With r2SCAN meta-GGA, we obtain for rhombohedral Ba2Au3 [R-3m, rhombohedral] a lattice constant a of 4.811 Å, a lattice constant c of 23.98 Å, a density of 8.970 g/cm³ and a mean distance to the nearest neighbour of 3.140 Å. With DFT (PBEsol), we obtain for tetragonal Al5SiS4 [I4/m, tetragonal] (external pressure of 8 GPa) a lattice constant a of 7.894 Å, a lattice constant c of 4.970 Å, a density of 3.123 g/cm³, a mean distance to the nearest neighbour of 2.463 Å, a shortest distance from Al to its first shell of neighbours of 2.456 Å and a longest distance from Al to its first shell of neighbours of 2.548 Å.